First-principles data

[r2SCAN on HSE06 geometries] baddeleyite-type hafnium(IV) oxide, Sc-on-Hf substitution paired with a N-on-O substitution (Sc_Hf–N_O), charge +1, spin 1/2, on the O site with 3 Hf at a mean 2.08 Å, about C1 symmetry, nucleus: Hf with 7 O at 2.07 to 2.26 Å, 3.1 Å from the atom with the most spin (remark: the isotropic part lacks core polarization): isotropic hyperfine coupling constant of ¹⁷⁷Hf = 19.4 MHz, ¹⁷⁷Hf dipolar HFC A_dip (A∥ = A_iso + 2A_dip) = 1.46 MHz
[PBEsol on HSE06 geometries] zircon-type hafnium(IV) silicate, Ti-on-Hf substitution paired with a F-on-O substitution (Ti_Hf–F_O), charge 0, spin 1/2, about Cs symmetry, nucleus: Hf with 8 O at 2.11 to 2.27 Å, 3.57 Å from the atom with the most spin (remark: hardly checked against measurements for such a metal; the isotropic part lacks core polarization): isotropic hyperfine coupling constant of ¹⁷⁷Hf = 12.9 MHz, ¹⁷⁷Hf dipolar HFC A_dip (A∥ = A_iso + 2A_dip) = 0.54 MHz
[HSE06] ordered Hf₀.₅Zr₀.₅O₂ in Pc, no. 7, Cr-on-Hf substitution (Cr_Hf), polar orthorhombic phase, Hf and Zr in alternate (001) planes, charge +1, spin 1/2, about C1 symmetry, nucleus: Hf with 7 O at 2.09 to 2.26 Å, 3.55 Å from the atom with the most spin (remark: hardly checked against measurements for such a metal; may be spin-contaminated; the isotropic part lacks core polarization): isotropic hyperfine coupling constant of ¹⁷⁷Hf = 3.54 MHz, ¹⁷⁷Hf dipolar HFC A_dip (A∥ = A_iso + 2A_dip) = 0.49 MHz